Q: What does TASK give for an O vacancy with added H near the interface of amorphous Al2O3 on β-Ga2O3(-201) (3.3 Å into the β-Ga2O3 from interface 1) (remark: one site in one model; a metastable level in HSE06; the passivant doesn't stay bonded at the defect; the same calculation in HSE06 missed its lab check)?
A: The transition level above valence band of β-Ga2O3 (+3/+2) is 2.34 eV and the transition level above valence band of β-Ga2O3 (+2/+1) is 0.17 eV.

Task: estimate the DFT (PBEsol) result for the band of the rock of CH3 bonded to Si (the 3rd highest in wavenumber of 3 such; one mode per cell) at the reacting site after the step O-H* + SiMe3(NMe2) → O-SiMe3* + HNMe2 on Si0.5Ge0.5(100), with OH on each dimer's Si and H on its Ge, on alternate sides of the row (1.2 nm² cell) (remark: one random arrangement of the alloy; the product may have lower forms).
Answer: harmonic wavenumber 659 cm-1